We ran vdW-DF3-opt2 on nickel diphosphide (P2_1/c, #14) (remark: doubtful: it includes the strain energy of another functional's geometry) and found that its energy difference ΔE vs. the pyrite-type (Pa-3) polymorph is 129.0 meV per atom.